Computed values

AgMg2O6I (space group R3) was studied in SCAN, where its calculated smallest direct gap equals 1.073 eV.
Within LDA, a sheet of Sb2S3 (+0.8% uniaxial strain along a shortest lattice vector) is found to have a calculated smallest direct gap of 1.268 eV.
Al2Ga2BAs5 (space group R3m) (-3.6% uniaxial strain along [0001]) was studied in HSE06, where its calculated smallest direct gap equals 0.860 eV, its energy relative to the unstrained cell equals 14.44 meV/atom and its uniaxial stress, positive in tension equals -6.064 GPa.
Within GW (G0W0@r²SCAN), Zn2SnSiW2O12 (space group P-3) is found to have a calculated smallest direct gap of 4.050 eV.